{"compound": "Al2NP", "space_group": "No. 31", "method": "PBEsol+D3", "lowest zone-centre optic mode frequency (negative when imaginary) [1/cm]": 79.30}
{"compound": "PbO2", "space_group": "No. 87", "method": "r²SCAN", "lowest zone-centre optic mode frequency (negative when imaginary) [1/cm]": 48.03}
{"compound": "ZnPd3", "space_group": "No. 221", "method": "r²SCAN", "lowest zone-centre optic mode frequency (negative when imaginary) [1/cm]": 133.0}
{"compound": "B4N2PAs", "space_group": "No. 160", "system": "ε_[11-20] = +2.4%, uniaxial", "method": "PBEsol", "lowest zone-centre optic mode frequency (negative when imaginary) [1/cm]": 151.2}
{"compound": "MnSnBa2O6", "space_group": "No. 225", "method": "PBEsol", "remark": "not the ground state", "lowest zone-centre optic mode frequency (negative when imaginary) [1/cm]": 109.0}
{"compound": "Ga2Al2AsSb3", "space_group": "P3m1", "system": "-1% biaxial strain in the (11-20) plane", "method": "r²SCAN", "lowest zone-centre optic mode frequency (negative when imaginary) [1/cm]": 40.77}
{"compound": "Al5Rh3Pt2", "space_group": "No. 123", "method": "MACE-MPA-0 (machine-learned potential)", "lowest zone-centre optic mode frequency (negative when imaginary) [1/cm]": 50.31}
{"compound": "Al2CaO4", "space_group": "No. 11", "system": "+1.6% (001) biaxial strain, out-of-plane dimension fixed", "method": "r²SCAN", "lowest zone-centre optic mode frequency (negative when imaginary) [1/cm]": 141.8}
{"compound": "NiCuPb2", "space_group": "P-3m1", "method": "GAM", "lowest zone-centre optic mode frequency (negative when imaginary) [1/cm]": 71.14}
{"compound": "Cu2TeCl6", "space_group": "R-3", "method": "rVV10", "lowest zone-centre optic mode frequency (negative when imaginary) [1/cm]": 56.44}
{"compound": "Zn2CuZr3", "space_group": "No. 123", "method": "PBEsol", "lowest zone-centre optic mode frequency (negative when imaginary) [1/cm]": 92.97}
{"compound": "Cu2Ca2PAs", "space_group": "No. 187", "system": "uniaxially strained by +1.6% along [1-100], zero transverse strain", "method": "MACE-MPA-0 (machine-learned potential)", "lowest zone-centre optic mode frequency (negative when imaginary) [1/cm]": 81.33}
{"compound": "ordered Ga0.75Al0.25N", "space_group": "No. 121", "system": "uniaxially strained by -4.5% along [001], zero transverse strain", "method": "PBEsol", "lowest zone-centre optic mode frequency (negative when imaginary) [1/cm]": 207.3}
{"compound": "LaH2I", "space_group": "R-3m", "system": "+1.5% shear strain between [11-20] and [1-100]", "method": "r2SCAN+D3(BJ)", "lowest zone-centre optic mode frequency (negative when imaginary) [1/cm]": 35.73}
{"compound": "In2AlTi2Zr", "space_group": "No. 139", "method": "PET-OMat-S (machine-learned potential)", "lowest zone-centre optic mode frequency (negative when imaginary) [1/cm]": 72.46}
{"compound": "Cu2SnTe3", "space_group": "Imm2", "method": "PBEsol", "lowest zone-centre optic mode frequency (negative when imaginary) [1/cm]": 45.42, "isotropic average of the lattice thermal conductivity tensor at 300 K [W m-1 K-1]": 7.883, "average κ_L at 300 K (isotopically pure) [W m-1 K-1]": 8.060, "experiment": "Cu2SnTe3 (phase not stated): thermal conductivity 0.144 W/(cm K) (300 K, with excess Sn)"}